Compound  Symmetry  System  Functional  Result
BeCd4S5  I-4m2  -  r2SCAN  min. optical phonon freq. at Γ (imag. as negative) 40.00 1/cm; direction-averaged optical dielectric constant 5.432; orientationally averaged refractive index in the long-wavelength limit 2.331
InSn  P4/mmm  P = 3 GPa  PBEsol  min. optical phonon freq. at Γ (imag. as negative) 29.99 1/cm
MgVFe4  F-43m  constrained to the MgTiFe4 lattice  PET-OMat-S (machine-learned potential)  min. optical phonon freq. at Γ (imag. as negative) 153.7 1/cm
La3CuGe3  Imm2  -  PBEsol  min. optical phonon freq. at Γ (imag. as negative) 52.18 1/cm
Sr2LuAsO6  C2/m  -  SevenNet-0 (machine-learned potential)  min. optical phonon freq. at Γ (imag. as negative) 20.88 1/cm
Cu2Ga2SeTe3  C2  biaxially strained by -1.2% in the (001) plane  HSE06  min. optical phonon freq. at Γ (imag. as negative) 57.92 1/cm
Hf2ReS3Te3  P3m1  -  r2SCAN+rVV10  min. optical phonon freq. at Γ (imag. as negative) 16.41 1/cm
chalcopyrite silver gallium sulfide  -  +1.5% [001] uniaxial strain  LDA  min. optical phonon freq. at Γ (imag. as negative) 37.80 1/cm
Zn2Hg3Te5  I-4m2  -  SevenNet-l3i5 (machine-learned potential)  min. optical phonon freq. at Γ (imag. as negative) 19.98 1/cm
alpha-lead(II) oxide  -  biaxially strained by +1.5% in the (110) plane  LDA  min. optical phonon freq. at Γ (imag. as negative) 83.69 1/cm
In2Ga2AsSbP2  Pm  -  HSE06  min. optical phonon freq. at Γ (imag. as negative) 49.95 1/cm
FrRb2TaO4  I-42m  under biaxial strain of +2% in the (001) plane, other dimensions fixed  PBEsol  min. optical phonon freq. at Γ (imag. as negative) -31.36 1/cm; direction-averaged optical dielectric constant 2.850; orientationally averaged refractive index in the long-wavelength limit 1.688; optical anisotropy Δn (ne − no) 0.003
VN2F4  P-1  -  LDA  min. optical phonon freq. at Γ (imag. as negative) 47.55 1/cm
NbZrTi2N4  Pmm2  -  SevenNet-l3i5 (machine-learned potential)  min. optical phonon freq. at Γ (imag. as negative) 143.5 1/cm
Li2BaCaP2  P-3m1  -  HSE06  min. optical phonon freq. at Γ (imag. as negative) 83.51 1/cm
Au2AgIn2Sn  P-4m2  -1.5% biaxial strain in the (001) plane  HSE12s  min. optical phonon freq. at Γ (imag. as negative) 41.28 1/cm